Fe–W–B metallic glass (78 at.% Fe, 10 at.% W and 12 at.% B) by r2SCAN meta-GGA (remark: a learned potential made the glass) => density 9.087 g/cm^3, average coordination number 12.2, mean bond distance 2.542 Å, formation energy E_f 0.145 eV/atom
a-ZnZrOx (Zn:Zr = 70:30) by r2SCAN with HSE06's shift (remark: a learned potential made the glass) => real part of the refractive index at 633 nm 2.063
amorphous Hf67Si25Sr8 oxide by r2SCAN with HSE06's shift (remark: a learned potential made the glass) => theoretical Tauc bandgap Eg 5.74 eV, real part of the refractive index at 633 nm 1.926
a-ZrTiAlOx (Zr:Ti:Al = 42:38:20) by r2SCAN+rVV10 (remark: a learned potential made the glass) => density 4.534 g/cm^3, Young's modulus of elasticity 132 GPa, mean coordination of the cations 5.83, mean bond distance 2.014 Å, formation energy E_f -3.44 eV/atom
a-Si-Zr-O-N (cation ratio Si:Zr = 93:7, N/(N+O) = 0.2) by r2SCAN meta-GGA (remark: a learned potential made the glass) => static dielectric constant 5.33
a-Ge–Si–Sb–S (15 at.% Ge, 24 at.% Si, 10 at.% Sb and 51 at.% S) by r2SCAN with HSE06's shift (remark: a learned potential made the glass) => real part of the refractive index at 1550 nm 2.561
a-InSnSiOx (In:Sn:Si = 41:39:20) by r2SCAN meta-GGA (remark: a learned potential made the glass) => static dielectric constant 13.0
a-Ge–Sb–Se–S (17 at.% Ge, 22 at.% Sb, 24 at.% Se and 37 at.% S) by r2SCAN meta-GGA (remark: a learned potential made the glass) => static dielectric constant 15.7